Zr₅Ni₂Pt (I4/mcm)
functional: r2SCAN
density of states at the Fermi level with spin-orbit coupling: 1.09 per eV per atom
cohesive energy including spin-orbit coupling: 5.78 eV per atom

RbNiPuSe₃ (P2₁/m)
functional: r2SCAN+rVV10
density of states at the Fermi level with spin-orbit coupling: 0.63 per eV per atom

Ca₅Au₂ (C2/c)
functional: r2SCAN
density of states at the Fermi level with spin-orbit coupling: 0.80 per eV per atom

Ca₂CoIr₃ (R3̄m)
functional: r2SCAN
density of states at the Fermi level with spin-orbit coupling: 0.84 per eV per atom
cohesive energy including spin-orbit coupling: 5.07 eV per atom

PbSc₃(BO₃)₄ (R32)
functional: r2SCAN
density of states at the Fermi level with spin-orbit coupling: 0.12 per eV per atom

BaGe₂Te₄ (I4/m)
functional: r2SCAN+rVV10
density of states at the Fermi level with spin-orbit coupling: 0.25 per eV per atom

ZrFePt₂ (I4/mmm)
functional: r2SCAN
density of states at the Fermi level with spin-orbit coupling: 0.47 per eV per atom
cohesive energy including spin-orbit coupling: 5.90 eV per atom

YPtZn11 (C2/m)
functional: r2SCAN
density of states at the Fermi level with spin-orbit coupling: 0.32 per eV per atom
cohesive energy including spin-orbit coupling: 2.27 eV per atom